DFT results

DFT (r2SCAN) gives CaNbO8P2 (C2/m) a mean Bader effective charge QB of Ca of 1.70 e, a mean Bader effective charge QB of Nb of 2.61 e, a mean Bader effective charge QB of P of 3.88 e and a mean Bader effective charge QB of O of -1.51 e.
r2SCAN+U predicts that F6FeSnZn (C2) has a mean Bader effective charge QB of Zn of 1.51 e, a mean Bader effective charge QB of Fe of 1.59 e, a mean Bader effective charge QB of Sn of 1.70 e and a mean Bader effective charge QB of F of -0.80 e.
r2SCAN+U gives SrFeO3 (C2221) a mean Bader effective charge QB of Sr of 1.65 e, a mean Bader effective charge QB of Fe of 1.92 e and a mean Bader effective charge QB of O of -1.19 e.
DFT (r2SCAN) gives Cr8InTa3 (P3m1) a mean Bader effective charge QB of Ta of 0.70 e, a mean Bader effective charge QB of Cr of -0.26 e and a mean Bader effective charge QB of In of -0.05 e.
r2SCAN+rVV10 predicts that Ca2ZnBiSb (Cmc21) has a mean Bader effective charge QB of Ca of 1.39 e, a mean Bader effective charge QB of Zn of 0.12 e, a mean Bader effective charge QB of Bi of -1.40 e and a mean Bader effective charge QB of Sb of -1.52 e.
r2SCAN+rVV10 gives C15H8BrNS2 (P-1) a mean Bader effective charge QB of C of 0.02 e, a mean Bader effective charge QB of H of 0.06 e, a mean Bader effective charge QB of N of -1.27 e, a mean Bader effective charge QB of S of 0.28 e and a mean Bader effective charge QB of Br of -0.09 e.
DFT (r2SCAN) gives Al9Ru5Y2 (I4/mmm) a mean Bader effective charge QB of Y of 1.53 e, a mean Bader effective charge QB of Ru of -3.15 e and a mean Bader effective charge QB of Al of 1.41 e.
r2SCAN+U gives leningradite (Cl2Cu3O8PbV2) a mean Bader effective charge QB of Pb of 1.46 e, a mean Bader effective charge QB of Cu of 1.27 e, a mean Bader effective charge QB of V of 2.29 e, a mean Bader effective charge QB of O of -1.06 e and a mean Bader effective charge QB of Cl of -0.71 e.